Simulation summary

## Pt2Al3 (space group P-3m1), Ta substituting for Al (6-fold site), 1 in 18
r2SCAN-L results
remark: doubtful: it includes the strain energy of another functional's geometry
ΔE_sub: 2.35 eV